Calculated properties

Within r2SCAN with spin–orbit coupling, tungstenite (WS2) (P63/mmc) (remark: The undoped crystal's own electrons and holes change the coefficient by 10 μV/K or more up to 10¹⁸ per cm³ at 900 K, and the second set's often at heavier doping and lower temperature too. Those values hang on the gap, and on giving electrons and holes the same relaxation time. r2SCAN usually makes a gap too narrow. HSE06 gives these bands a gap of 1.51 eV) is found to have an intrinsic conductivity normalised by the relaxation time τ at 600 K of 0.00019 ×10¹⁸ per Ω m s and an intrinsic conductivity normalised by the relaxation time τ at 900 K of 0.012 ×10¹⁸ per Ω m s.
Within r2SCAN with spin–orbit coupling, CaMg2P2 (P-3m1) is found to have an undoped electrical conductivity over relaxation time along the a axis at 900 K of 0.00023 ×10¹⁸ per Ω m s and an intrinsic σ/τ along c at 900 K of 0.00015 ×10¹⁸ per Ω m s.
SmMgTl (P-62m) was studied in DFT-HSE06, where its undoped electrical conductivity over relaxation time along the a axis at 300 K equals 22 ×10¹⁸ per Ω m s, its undoped electrical conductivity over relaxation time along the a axis at 600 K equals 22 ×10¹⁸ per Ω m s, its undoped electrical conductivity over relaxation time along the a axis at 900 K equals 24 ×10¹⁸ per Ω m s, its intrinsic σ/τ along c at 300 K equals 72 ×10¹⁸ per Ω m s, its intrinsic σ/τ along c at 600 K equals 72 ×10¹⁸ per Ω m s and its intrinsic σ/τ along c at 900 K equals 74 ×10¹⁸ per Ω m s.
In5AgSe4S4 (P-42m) was studied in r2SCAN with spin–orbit coupling (remark: The undoped crystal's own electrons and holes change the coefficient by 10 μV/K or more up to 10¹⁸ per cm³ at 600 K and up to 10¹⁹ at 900 K, and the second set's often at heavier doping and lower temperature too. Those values, of which some even have their sign reversed, hang on the gap, and on giving electrons and holes the same relaxation time. r2SCAN usually makes a gap too narrow. HSE06 gives these bands a gap of 1.21 eV), where its intrinsic conductivity normalised by the relaxation time τ at 600 K equals 0.013 ×10¹⁸ per Ω m s and its intrinsic conductivity normalised by the relaxation time τ at 900 K equals 0.18 ×10¹⁸ per Ω m s.
Within r2SCAN with spin–orbit coupling, FePTe (P21/c) (remark: The undoped crystal's own electrons and holes change the coefficient by 10 μV/K or more up to 10¹⁹ per cm³ at 900 K, and the second set's often at heavier doping and lower temperature too. Those values, of which some even have their sign reversed, hang on the gap, and on giving electrons and holes the same relaxation time. r2SCAN usually makes a gap too narrow) is found to have a σ/τ in the direction of maximum conductivity at zero doping and T = 600 K of 0.00082 ×10¹⁸ per Ω m s, a σ/τ in the direction of maximum conductivity at zero doping and T = 900 K of 0.045 ×10¹⁸ per Ω m s, an undoped conductivity-to-relaxation-time ratio in the second most conductive principal direction at 600 K of 0.00071 ×10¹⁸ per Ω m s, an undoped conductivity-to-relaxation-time ratio in the second most conductive principal direction at 900 K of 0.035 ×10¹⁸ per Ω m s, an undoped σ/τ along the least conducting axis at 600 K of 0.00071 ×10¹⁸ per Ω m s and an undoped σ/τ along the least conducting axis at 900 K of 0.035 ×10¹⁸ per Ω m s.
Within r2SCAN with spin–orbit coupling, AuNa2Sb (Cmcm) (remark: The undoped crystal's own electrons and holes change the coefficient by 10 μV/K or more up to 10¹⁹ per cm³ at 600 K and up to 10¹⁹ at 900 K, and the second set's often at heavier doping and lower temperature too. Those values, of which some even have their sign reversed, hang on the gap, and on giving electrons and holes the same relaxation time. r2SCAN usually makes a gap too narrow. HSE06 gives these bands a gap of 0.53 eV) is found to have an intrinsic conductivity normalised by the relaxation time τ at 300 K of 0.0017 ×10¹⁸ per Ω m s, an intrinsic conductivity normalised by the relaxation time τ at 600 K of 0.21 ×10¹⁸ per Ω m s and an intrinsic conductivity normalised by the relaxation time τ at 900 K of 1.4 ×10¹⁸ per Ω m s.
Within r2SCAN with spin–orbit coupling, ZnHgS2 (P-4m2) (remark: The undoped crystal's own electrons and holes change the coefficient by 10 μV/K or more up to 10¹⁸ per cm³ at 900 K, and the second set's often at heavier doping and lower temperature too. Those values hang on the gap, and on giving electrons and holes the same relaxation time. r2SCAN usually makes a gap too narrow. HSE06 gives these bands a gap of 1.54 eV) is found to have an intrinsic conductivity normalised by the relaxation time τ at 600 K of 0.00072 ×10¹⁸ per Ω m s and an intrinsic conductivity normalised by the relaxation time τ at 900 K of 0.024 ×10¹⁸ per Ω m s.
Within r2SCAN with spin–orbit coupling, InAgSe2 (Pna21) (remark: The undoped crystal's own electrons and holes change the coefficient by 10 μV/K or more up to 10¹⁸ per cm³ at 600 K and up to 10¹⁹ at 900 K, and the second set's often at heavier doping and lower temperature too. Those values, of which some even have their sign reversed, hang on the gap, and on giving electrons and holes the same relaxation time. r2SCAN usually makes a gap too narrow. HSE06 gives these bands a gap of 0.99 eV) is found to have an intrinsic conductivity normalised by the relaxation time τ at 300 K of 0.00011 ×10¹⁸ per Ω m s, an intrinsic conductivity normalised by the relaxation time τ at 600 K of 0.034 ×10¹⁸ per Ω m s and an intrinsic conductivity normalised by the relaxation time τ at 900 K of 0.30 ×10¹⁸ per Ω m s.